Simulation summary

Crystal, Case, Method, Remark, Result
low-density amorphous InGaZnO4 (4.75 g/cm³), O atom (of those within 4 Å) whose 1s level changes most at an O vacancy holding one H (charge +1), HSE06 ΔSCF on r2SCAN geometries, not checked against measurements; a learned potential made the glass; some sites include a lasting rearrangement of the glass, site-to-site variation (1σ) in the O 1s core-level shift across 24 sites 0.37 eV
amorphous oxide with a metal composition of In:Ga:Zn = 2:3:1, hydroxyl's O at an O vacancy holding two H (charge +2), HSE06 ΔSCF on r2SCAN geometries, a learned potential made the glass; some sites include a lasting rearrangement of the glass, site-to-site variation (1σ) in the O 1s core-level shift across 8 sites 0.35 eV